DFT results

## amorphous GaZnO_x (Ga/Zn = 2/1), Ga atom (neighbours O at 1.83, 1.83 and 1.86 Å; H at 1.63 Å; nearest metal Zn at 3.07 Å; 1.63 Å from the defect) at interstitial H (charge -1; as H on metal; nearest metals Ga at 1.6 Å, Zn at 1.8 Å, Ga at 3.0 Å, Ga at 3.1 Å and Ga at 3.2 Å)
LAK ΔSCF on r2SCAN geometries results
remark: not checked against measurements; a learned potential made the glass; usually not the lowest form at this charge; includes a lasting rearrangement of the glass; without the cell's charged background, about 0.2 eV higher per unit of positive charge
Ga 2p chemical shift in binding energy, referenced to the average of all Ga sites in the defect-free film: 0.04 eV

## amorphous InGaO_x (In/Ga = 1/5), Ga atom (neighbours O at 1.90, 1.91, 1.93 and 1.94 Å; H at 1.71 Å; nearest metal Ga at 2.84 Å; 1.71 Å from the defect) at an O vacancy with one H 2.9 Å away (charge -1; as H on metal; the missing O was bonded to 4 Ga; the metals nearest to the vacant site are Ga at 1.4 Å, Ga at 1.5 Å, Ga at 2.4 Å, Ga at 3.5 Å and Ga at 3.8 Å)
HSE06 ΔSCF on r2SCAN geometries results
remark: not checked against measurements; a learned potential made the glass; metals trap two of the electrons, and in HSE06 such forms are almost never as stable as charge +1; without the cell's charged background, about 0.2 eV higher per unit of positive charge
Ga 2p chemical shift in binding energy, referenced to the average of all Ga sites in the defect-free film: -0.20 eV

## zinc-blende GaAs, zinc-gallium pair (Zn_Ga–Ga_As), charge -1, atom: Ga with 3 Ga at 2.38 Å and 1 Zn at 3.07 Å, part of the defect
r2SCAN ΔSCF results
remark: such values missed their lab check, which had only other elements; one k-point can split like atoms by about 0.3 eV; less sure, as charge may have moved towards the hole
Ga 2p core-level shift (CLS) referenced to the ideal bulk crystal: -1.05 eV
final-state relaxation contribution to the Ga 2p BE shift from the perfect-lattice value: -0.27 eV

## amorphous InGaO_x (In/Ga = 2/1), Ga atom (neighbours O at 1.81, 1.86, 1.92 and 1.97 Å; nearest metal Ga at 2.85 Å; 3.72 Å from the defect) at an O vacancy (charge +2; the missing O was bonded to 2 In and 1 Ga; nearest metals Ga at 2.0 Å, In at 2.3 Å, In at 2.5 Å, Ga at 2.7 Å and In at 3.0 Å)
LAK ΔSCF on r2SCAN geometries results
remark: not checked against measurements; a learned potential made the glass; without the cell's charged background, about 0.2 eV higher per unit of positive charge
Ga 2p chemical shift in binding energy, referenced to the average of all Ga sites in the defect-free film: 0.41 eV

## amorphous InGaO_x (In/Ga = 1/2), Ga atom (with a share of the trapped electrons; neighbours O at 1.92, 1.94, 2.00 and 2.04 Å; nearest metal Ga at 2.49 Å; 3.25 Å from the defect) at interstitial H (charge -1; as a hydroxyl; nearest metals Ga at 2.4 Å, In at 2.6 Å, Ga at 2.7 Å, Ga at 2.8 Å and Ga at 3.1 Å)
HSE06 ΔSCF on r2SCAN geometries results
remark: not checked against measurements; a learned potential made the glass; metals trap two of the electrons, and in HSE06 such forms are almost never as stable as charge +1; includes a lasting rearrangement of the glass; without the cell's charged background, about 0.2 eV higher per unit of positive charge
Ga 2p chemical shift in binding energy, referenced to the average of all Ga sites in the defect-free film: -0.26 eV

## amorphous Al2O3 on amorphous InGaZnO4, Ga atom (bonded to 4 O at 1.79 to 1.88 Å; 3.1 Å from the defect's centre; 0.3 Å into the amorphous InGaZnO4 from the interface) at an O vacancy with added H (charge +3; 2.1 Å into the amorphous InGaZnO4 from the interface) in a stack
HSE06 ΔSCF results
remark: atoms' shifts narrowly missed their lab check; one small model of the interface; includes a wider rearrangement of the stack; an unsure alignment; atoms move off their sites; the passivant doesn't stay bonded at the defect
E_B − ⟨E_B⟩ for Ga 2p (average taken inside the amorphous InGaZnO4 without the defect): 0.46 eV

## SiO2/GaN (polar faces), Ga atom (bonded to 3 N at 1.87 to 1.89 Å; 3.1 Å from the defect's centre; 1.1 Å into the GaN from the interface at the Ga face (0001) of GaN) at an O vacancy with added F (charge +1; 1.0 Å into the amorphous SiO2 from the interface at the Ga face (0001) of GaN) in a stack
PBEsol ΔSCF on HSE06 geometries results
remark: atoms' shifts narrowly missed their lab check; one small model of the interface
defect-induced shift in the Ga 2p binding energy of the same atom: 0.69 eV
ΔE_B^initial(Ga 2p) vs. the same atom without the defect: 0.85 eV
final-state (screening) contribution to the Ga 2p binding energy shift relative to the same atom in the defect-free structure: -0.16 eV

## amorphous oxide with a metal composition of In:Ga:Zn = 1:3:2, Ga atom (with a share of the trapped electrons; neighbours O at 1.88, 1.90 and 2.03 Å; nearest metal Zn at 2.47 Å; 1.57 Å from the defect) at an O vacancy with one H 3.9 Å away (charge -1; as H on metal; the missing O was bonded to 1 Ga and 3 Zn; the metals nearest to the vacant site are Ga at 1.6 Å, Zn at 1.6 Å, Ga at 2.0 Å, Ga at 3.2 Å and Ga at 3.3 Å)
r2SCAN ΔSCF results
remark: not checked against measurements; a learned potential made the glass; it may ionize in a larger cell; metals trap two of the electrons, and in HSE06 such forms are almost never as stable as charge +1; without the cell's charged background, about 0.2 eV higher per unit of positive charge
Ga 2p chemical shift in binding energy, referenced to the average of all Ga sites in the defect-free film: -0.81 eV

## diamond-cubic Ge, antimony-gallium pair (Sb_Ge–Ga_Ge), at the measured lattice, charge 0, atom: Ga with 3 Ge at 2.41 Å and 1 Sb at 2.61 Å, part of the defect
HSE06 ΔSCF on r2SCAN geometries results
remark: such values missed their lab check, which had only other elements; one k-point can split like atoms by about 0.3 eV
ΔE_B(Ga 2p) relative to Ga_Ge (q = -1): 0.45 eV

## Al2O3 on GaN(0001), Ga atom (bonded to 3 N at 1.99 to 2.05 Å; 1.8 Å from the defect's centre; 0.6 Å into the GaN from the interface at the Ga face (0001) of GaN) at an O vacancy (charge 0; 1.1 Å into the amorphous Al2O3 from the interface at the Ga face (0001) of GaN) in a stack
PBEsol ΔSCF on HSE06 geometries results
remark: atoms' shifts narrowly missed their lab check; one small model of the interface; the glass has partly ordered
Ga 2p XPS chemical shift relative to the average binding energy inside defect-free GaN: -0.16 eV
initial-state part of ΔE_B(Ga 2p) w.r.t. the mean E_B of interior sites in GaN with the defect absent: 0.06 eV
final-state contribution to the Ga 2p binding-energy shift relative to the mean line inside defect-free GaN: -0.22 eV